Task: estimate the r²SCAN+rVV10 result for the etch step (*O)3SiBr + HF(g) → (*O)3SiF + HBr(g) (HF replacing Br) on (101) surface of α-cristobalite SiO2 with a single-silanol density of 4.9 nm⁻² (A_cell = 1.63 nm²).
Answer: highest occupied level of the slab (after the step, with any gaseous product gone, relative to vacuum) -8.21 eV, lowest unoccupied level of the slab (after the step, with any gaseous product gone, relative to vacuum) -1.52 eV and change in the cell's outward dipole (after the step, with any gaseous product gone, from the surface before the step) 0.06 e Å

Q: What does r²SCAN+rVV10 give for the etch step (*Si)GeH2(OH) → *Si(OH) + GeH2(g) (GeH2 leaving) on Si(111), with one H on each top Si atom (1.15 nm² cell) (remark: its k-points omit Γ, so the gap may be too wide)?
A: The highest occupied level of the slab (before the step, relative to vacuum) is -5.33 eV, the lowest unoccupied level of the slab (before the step, relative to vacuum) is -3.90 eV, the highest occupied level of the slab (after the step, with any gaseous product gone, relative to vacuum) is -4.98 eV and the lowest unoccupied level of the slab (after the step, with any gaseous product gone, relative to vacuum) is -3.56 eV.